Calculated properties

- ruthenium (space group P63/mmc, No. 194), (0001) cleavage with F occupying interstitial sites on the fracture plane, F areal density 3.95 nm⁻², i.e. 1 per 4 in-plane primitive cells, uncharged cell, interlayer spacing 2.13 Å at the cut: RPBE on rescaled r2SCAN geometries (remark: not checked against measurements) change in unrelaxed cleavage energy per F atom with respect to the pristine crystal -4.11 eV, peak cohesive stress in unrelaxed cleavage, approximated by the stress at r2SCAN's peak-stress opening 19.8 GPa, estimated change in peak cohesive stress (σ_max − σ_max,pure)/σ_max,pure at the r2SCAN peak-traction opening -43.3 %
- copper (space group Fm-3m, No. 225), (111) cleavage with F occupying interstitial sites on the fracture plane, F areal density 4.52 nm⁻², i.e. 1 per 4 in-plane primitive cells, uncharged cell, interlayer spacing 2.06 Å at the cut: r2SCAN (remark: not checked against measurements) change in unrelaxed cleavage energy per F atom with respect to the pristine crystal -2.65 eV, maximum traction under rigid separation 8.38 GPa, change in peak cohesive stress (σ_max − σ_max,pure)/σ_max,pure -62.3 %